With DFT-PBEsol, we obtain for cubic Cu3V [#221] a maximum site-projected spin moment of 2.068 μ_B.
Calculations on hexagonal Ni6TiGe6 [#191] with HISS yield a density of states within about 0.4 eV of the Fermi energy of 0.312 states/eV per atom, a spin polarization near EF of -12.45 % and a maximum site-projected spin moment of 1.043 μ_B.